Computed values

With HSE06 on r²SCAN geometries, we obtain for an In atom (bonded to 6 O at 2.08 to 2.37 Å) in amorphous indium gallium zinc oxide with an atomic ratio of In:Ga:Zn = 2:1:2 (defect-free, quenched sample 3) (remark: such values missed their lab check, which had only other elements; a learned potential made the glass; the sign means little, as η is near 1) a ¹¹⁵In quadrupolar coupling constant C_Q of 304 MHz.

With LAK on r²SCAN geometries, we obtain for an In atom (bonded to 6 O; 3.81 Å from the defect) at an O vacancy (charge 0; the missing O was bonded to 2 In and 2 Ga; nearest metals Ga at 1.5 Å, Ga at 1.9 Å, In at 2.4 Å, In at 2.5 Å and Zn at 3.5 Å) in amorphous indium gallium zinc oxide with an atomic ratio of In:Ga:Zn = 4:2:3 (remark: such values missed their lab check, which had only other elements; a learned potential made the glass; it may ionize in a larger cell) a ¹¹⁵In quadrupolar coupling constant C_Q of -243 MHz.

Calculations on an In atom (bonded to 6 O at 2.11 to 2.27 Å) in indium gallium oxide (amorphous, 3 In per 1 Ga) (defect-free, quenched sample 2) with LAK on r²SCAN geometries (remark: such values missed their lab check, which had only other elements; a learned potential made the glass) yield a ¹¹⁵In quadrupolar coupling constant C_Q of 212 MHz.

Calculations on an In atom (bonded to 5 O; 2.63 Å from the defect) at interstitial H (charge +1; as a hydroxyl; nearest metals In at 2.6 Å, In at 2.7 Å, Zn at 3.0 Å, Zn at 3.6 Å and Zn at 3.8 Å) in low-density amorphous InGaZnO₄ (4.75 g/cm³) with HSE06 on r²SCAN geometries (remark: such values missed their lab check, which had only other elements; a learned potential made the glass) yield a ¹¹⁵In quadrupolar coupling constant C_Q of 339 MHz.

Calculations on an In atom (bonded to 5 O at 2.11 to 2.24 Å) (the higher in coupling of 2 such) in amorphous indium gallium zinc oxide with an atomic ratio of In:Ga:Zn = 2:1:1 (defect-free, quenched sample 2) with LAK on r²SCAN geometries (remark: such values missed their lab check, which had only other elements; a learned potential made the glass) yield a ¹¹⁵In quadrupolar coupling constant C_Q of 228 MHz.

Calculations on an In atom (bonded to 5 O; to 6 O without the defect; 2.69 Å from the defect) at interstitial H (charge -1; as a hydroxyl; nearest metals Zn at 2.4 Å, Zn at 2.5 Å, In at 2.7 Å, In at 2.7 Å and In at 3.5 Å) in indium zinc oxide (amorphous, 5 In per 1 Zn) with LAK on r²SCAN geometries (remark: such values missed their lab check, which had only other elements; a learned potential made the glass; it may ionize in a larger cell; metals trap two of the electrons, and in HSE06 such forms are almost never as stable as charge +1; includes a lasting rearrangement of the glass) yield a ¹¹⁵In quadrupolar coupling constant C_Q of 247 MHz.

With LAK on r²SCAN geometries, we obtain for an In atom (bonded to 6 O; to 5 O without the defect; 3.83 Å from the defect) at an O vacancy holding one H (charge -1; as H on metal; the missing O was bonded to 3 Ga and 1 Zn; nearest metals Ga at 2.0 Å, Ga at 2.2 Å, Ga at 2.4 Å, Zn at 2.4 Å and Ga at 3.0 Å) in amorphous indium gallium zinc oxide with an atomic ratio of In:Ga:Zn = 1:3:2 (remark: such values missed their lab check, which had only other elements; a learned potential made the glass; it may ionize in a larger cell; metals trap two of the electrons, and in HSE06 such forms are almost never as stable as charge +1; includes a lasting rearrangement of the glass) a ¹¹⁵In quadrupolar coupling constant C_Q of 213 MHz.

With r²SCAN, we obtain for an In atom (bonded to 6 O; 3.72 Å from the defect) at an O vacancy (charge +2; the missing O was bonded to 2 Ga and 1 Zn; nearest metals Zn at 1.6 Å, Ga at 2.4 Å, Ga at 2.7 Å, Zn at 3.5 Å and Ga at 3.5 Å) in amorphous indium gallium zinc oxide with an atomic ratio of In:Ga:Zn = 2:3:1 (remark: such values missed their lab check, which had only other elements; a learned potential made the glass) a ¹¹⁵In quadrupolar coupling constant C_Q of 175 MHz and an EFG asymmetry parameter η of 0.16.

Calculations on an In atom (bonded to 7 O; to 6 O without the defect; 3.34 Å from the defect) at interstitial H (charge -1; as a hydroxyl; nearest metals In at 2.6 Å, In at 2.7 Å, In at 2.7 Å, In at 2.8 Å and In at 2.9 Å) in amorphous indium gallium zinc oxide with an atomic ratio of In:Ga:Zn = 10:1:1 with HSE06 on r²SCAN geometries (remark: such values missed their lab check, which had only other elements; a learned potential made the glass; it may ionize in a larger cell; metals trap two of the electrons, and in HSE06 such forms are almost never as stable as charge +1) yield a ¹¹⁵In quadrupolar coupling constant C_Q of 143 MHz.

With HSE06 on r²SCAN geometries, we obtain for an In atom (bonded to 6 O at 2.12 to 2.37 Å) in amorphous In-Ga-Zn oxide (In:Ga:Zn = 3:2:1) (defect-free, quenched sample 1) (remark: such values missed their lab check, which had only other elements; a learned potential made the glass) a ¹¹⁵In quadrupolar coupling constant C_Q of 301 MHz.

Calculations on an In atom (bonded to 5 O; 2.33 Å from the defect) at an O vacancy holding one H (charge -1; as H on metal; the missing O was bonded to 3 In; nearest metals In at 1.4 Å, In at 1.9 Å, In at 2.3 Å, In at 3.1 Å and In at 3.8 Å) in amorphous In₂O₃ with r²SCAN (remark: such values missed their lab check, which had only other elements; a learned potential made the glass; metals trap two of the electrons, and in HSE06 such forms are almost never as stable as charge +1) yield a ¹¹⁵In quadrupolar coupling constant C_Q of -229 MHz and an EFG asymmetry parameter η of 0.80.

Calculations on an In atom (bonded to 5 O and 1 H; to 6 O without the defect; 2.28 Å from the defect) at an O vacancy holding one H (charge +1; as H on metal; the missing O was bonded to 2 In, 1 Ga and 1 Zn; nearest metals In at 2.1 Å, In at 2.3 Å, Ga at 2.3 Å, Zn at 3.0 Å and Zn at 3.4 Å) in amorphous indium gallium zinc oxide with an atomic ratio of In:Ga:Zn = 2:1:3 with r²SCAN (remark: such values missed their lab check, which had only other elements; a learned potential made the glass; the sign means little, as η is near 1) yield a ¹¹⁵In quadrupolar coupling constant C_Q of -265 MHz and an EFG asymmetry parameter η of 0.96.